Computed values

Within r2SCAN, Sc3Au2Cu(110) surface (space group P4/mmm, #123) (11.7 Å film) is found to have a ⟨d_NN⟩ of 2.777 Å, a film thickness measured between the outermost atomic centers of 9.586 Å and a shortest interatomic distance of 2.635 Å.

Within r2SCAN+rVV10, a neutral cobalt monovacancy in V6MnCo (space group P4/mmm, #123) (32-atom cell) is found to have a near-Fermi-level density of states (DOS, window half-width ≈ 0.4 eV) of 1.009 states/eV per atom.

Within HSE06, Nd2O2S (space group P-3m1, #164) is found to have a largest local spin magnetic moment μ_spin of 2.883 μB.

A hafnium-on-indium substitution in InBi (space group P4/nmm, #129) (1 in 16) was studied in PET-OMat-S (machine-learned potential) (remark: doubtful: it relaxed to a cell whose proportions differ from the given one's by over 8%), where its energy of substitution equals 0.60 eV.

The (001) surface of Ba2NiN2 (space group I4/mmm) (12.6 Å film) was studied in HSE06, where its calculated band-gap energy equals 1.25 eV.

A carbon-on-silicon substitution in B20 NiSi (1 in 16) was studied in PBEsol, where its energy of substitution equals 3.82 eV.

Within vdW-DF3-opt2, a neutral tin monovacancy in Ta3V4Sn (space group P4/mmm, #123) (32-atom cell, from the pure elements) (remark: doubtful: it includes the strain energy of another functional's geometry) is found to have a formation energy of 4.09 eV.

HgZn4S3Te2(11-20) surface (space group R3m, #160) (8.1 Å film) was studied in r2SCAN, where its ⟨d_NN⟩ equals 2.368 Å, its film thickness measured between the outermost atomic centers equals 7.036 Å and its shortest interatomic distance equals 2.249 Å.